Calculated properties

Within DFT-LDA, the (110) facet of monoclinic barium metaniobate (BaNb2O6) (space group C2/m) (film thickness 10.8 Å) is found to have an ionisation energy of 6.83 eV.
Within r2SCAN meta-GGA, the (111) facet of cubic Cl6ReTl2 (space group Fm-3m) (film thickness 11.2 Å) (remark: not the ground state) is found to have a surface formation energy of 0.08 J m⁻².
Within r2SCAN+D3(BJ)-ATM, a zirconium atom occupying a copper lattice site in stannite CZTSe (1 of 10 replaced) (remark: doubtful: the moment doesn't fit the electron count, so bands are partly filled on this k-mesh) is found to have a total spin moment per cell of 0.559 μ_B and a largest on-site spin moment of 0.222 μ_B.
Within evGW0@r2SCAN, antifluorite dimagnesium carbide is found to have a calculated minimum vertical band gap of 2.525 eV.
A neutral vacant zirconium site (16-fold site) in monoclinic O2ZnZr4 (space group P21/m) (28 atoms per supercell) was studied in HSEsol, where its DOS within ~0.4 eV of E_F equals 0.361 states/eV per atom.
Within HSE06 hybrid DFT, a neutral chromium antisite on the phosphorus site in trigonal CrLaO8P2 (space group P-3) (36 atoms per supercell) is found to have a calculated gap between the highest occupied and lowest unoccupied levels of 2.437 eV, a total spin moment per cell of 10 μ_B and a largest on-site spin moment of 2.848 μ_B.
The (11-20) surface of NaBC (space group P63/mmc) (4.2 Å film) was studied in r2SCAN+D3(BJ)-ATM, where its electron affinity equals 2.52 eV.
Within HISS, the (110) facet of cubic V3W (space group Fm-3m) (film thickness 6.4 Å) (remark: doubtful: it includes the strain energy of another functional's geometry) is found to have a surface formation energy of 3.15 J m⁻².
Within DFT (PBEsol), rhombohedral Al3PtW2 (space group R-3m) is found to have a DOS within ~0.4 eV of E_F of 0.405 states/eV per atom, a Voigt–Reuss–Hill shear modulus of 126.8 GPa, an E_VRH of 316.2 GPa, a c11 of 355.6 GPa, a c12 of 113.1 GPa and a c13 of 119.4 GPa.
Within MACE-MPA-0+D3(BJ) (machine-learned potential), tetragonal indium arsenate (InAsO4) (space group I41/amd) is found to have a c44 of 53.69 GPa, a Voigt-Reuss-Hill Poisson ratio ν_VRH of 0.338, a speed of sound (longitudinal, polycrystalline) of 5.954 km s⁻¹, a polycrystalline transverse sound velocity of 2.949 km s⁻¹ and a θ_D from elastic constants of 425.1 K.
L12 CrPd3 (space group Pm-3m) was studied in r2SCAN meta-GGA, where its lattice constant a equals 3.894 Å.
A germanium atom occupying an arsenic lattice site (next to 4 Al) in trigonal Al3As2InSb2 (space group P3m1) (1 of 8 replaced) was studied in LAK (remark: doubtful: it includes the strain energy of another functional's geometry), where its ΔE_sub equals 1.23 eV.
Within r2SCAN meta-GGA, an yttrium atom occupying an ytterbium lattice site in rock-salt ytterbium arsenide (1 of 16 replaced) (remark: doubtful) is found to have a DOS within ~0.4 eV of E_F of 4.864 states/eV per atom.
Within DFT-LDA, the (010) facet of monoclinic ClHORb2 (space group P21/m) (film thickness 8.8 Å) is found to have a calculated minimum vertical band gap of 3.398 eV.
Within HSE06 hybrid DFT, the (010) surface of GaNbO4 (space group Pnc2) (7.0 Å film) is found to have a surface formation energy of 1.58 J m⁻².
Within PET-MAD-S 1.6 (machine-learned potential), the (11-20) facet of CuPt-ordered InP0.5As0.5 (film thickness 6.3 Å) is found to have a surface formation energy of 0.69 J m⁻².
The (110) surface of BaSr3S4 (space group P4/mmm) (12.2 Å film) was studied in HISS, where its calculated band gap E_g equals 3.72 eV.
Within DFT (PBEsol), the (100) facet of tetragonal CaCoSb2 (space group P4/nmm) (film thickness 8.5 Å) is found to have a magnetic moment of 0.00 Bohr magnetons per atom.
Cs substituting for Rb in Rb2VF4 (space group I4/mmm) (1 in 8) was studied in DFT (PBEsol), where its total spin moment per cell equals 0.000 μ_B and its largest on-site spin moment equals 2.319 μ_B.
The (101) surface of Cu2SiSe4 (space group I-42m) (9.5 Å film) was studied in vdW-DF3-opt1, where its DOS within ~0.2 eV of E_F equals 0.746 states/eV per atom.
Within DFT-LDA, monoclinic CrMoP4 (space group Cm) (remark: doubtful: it includes the strain energy of another functional's geometry) is found to have a heat of formation of -0.55 eV per atom.
Within r2SCAN+D3(BJ)-ATM+SOC, monoclinic AlAsGa4Sb4 (space group Cm) (remark: doubtful: it includes the strain energy of another functional's geometry) is found to have a heat of formation of -0.25 eV per atom.
The (010) facet of monoclinic PbSSeSn (space group Cm) (film thickness 6.3 Å) was studied in DFT-LDA, where its ionisation energy equals 5.01 eV.
orthorhombic AsCSc3 (space group Cmcm) was studied in rMS-RPBEl, where its DOS within ~0.4 eV of E_F equals 0.682 states/eV per atom.